Calculated properties

Crystal, Space group, Case, Method, Remark, Result
Rh (rhodium), Fm-3m, "randomly distributed Zr_Rh substitutional defects, 12.0 per 100 lattice sites", r²SCAN on PBEsol geometries, -, approximate Rh share of the projected DOS at the Fermi level 97 %; approximate Zr share of the projected DOS at the Fermi level 3 %
TiSi2 (titanium disilicide), Fddd, "randomly distributed Nb_Ti substitutional defects, 2.9 per 100 lattice sites, or 9% of the Ti sites", r²SCAN on PBEsol geometries, -, approximate Ti share of the projected DOS at the Fermi level 77 %; approximate Si share of the projected DOS at the Fermi level 18 %; approximate Nb share of the projected DOS at the Fermi level 6 %
structurally amorphous Ru30Ta45N25, -, melt-quenched, r²SCAN on PBEsol geometries, a learned potential made the glass, approximate Ru contribution to the projected density of states at the Fermi level 47 %; approximate Ta contribution to the projected density of states at the Fermi level 49 %; approximate N contribution to the projected density of states at the Fermi level 4 %
Ir (iridium), Fm-3m, "randomly distributed Mo_Ir substitutional defects, 5.8 per 100 lattice sites", r²SCAN on PBEsol geometries, -, approximate Ir share of the projected DOS at the Fermi level 95 %; approximate Mo share of the projected DOS at the Fermi level 5 %
ZrSi2 (zirconium disilicide), Cmcm, "randomly distributed F_Si substitutional defects, 5.9 per 100 lattice sites, or 9% of the Si sites", r²SCAN on PBEsol geometries, many defects may have changed form on relaxing, approximate Zr share of the projected DOS at the Fermi level 69 %; approximate Si share of the projected DOS at the Fermi level 28 %; approximate F share of the projected DOS at the Fermi level 3 %
Cu (copper), Fm-3m, "randomly distributed Co_Cu substitutional defects, 2.9 per 100 lattice sites, begun with parallel moments", DFT (PBEsol), a cell was relaxed with other moments than it ended with, approximate Cu share of the projected DOS at the Fermi level 78 %; approximate Co share of the projected DOS at the Fermi level 22 %
Mo (molybdenum), Im-3m, "randomly distributed Ar_Mo substitutional defects, 3.0 per 100 lattice sites", r²SCAN on PBEsol geometries, -, approximate Mo share of the projected DOS at the Fermi level 99 %; approximate Ar share of the projected DOS at the Fermi level 1 %
NiAl (nickel monoaluminide), Pm-3m, "randomly distributed Sb_Al substitutional defects, 11.8 per 100 lattice sites, or 24% of the Al sites", r²SCAN on PBEsol geometries, "a cell changed shape, which a film might not allow", approximate Ni share of the projected DOS at the Fermi level 85 %; approximate Al share of the projected DOS at the Fermi level 7 %; approximate Sb share of the projected DOS at the Fermi level 8 %
structurally amorphous Rh65Ta35, -, melt-quenched, r²SCAN on PBEsol geometries, a learned potential made the glass, approximate Rh contribution to the projected density of states at the Fermi level 66 %; approximate Ta contribution to the projected density of states at the Fermi level 34 %
W (tungsten), Im-3m, "randomly distributed Zn_W substitutional defects, 3.0 per 100 lattice sites", r²SCAN on PBEsol geometries, -, approximate W share of the projected DOS at the Fermi level 99 %; approximate Zn share of the projected DOS at the Fermi level 1 %